cubic Ba$_2$GaSn$_6$ (space group No. 225) by r²SCAN → average volume of barium atoms by Bader partitioning 29.0 Å³, average volume of gallium atoms by Bader partitioning 21.9 Å³, average volume of tin atoms by Bader partitioning 33.5 Å³